Computed values

Task: estimate the the study of adsorption in HSE06+D4 (starting from r²SCAN+rVV10's structures) result for the (110) surface of CdCoS2 (space group I-42d).
Answer: adsorption energy E$_{ads}$ of CO calculated using HSE06 with the D4 dispersion correction -0.88 eV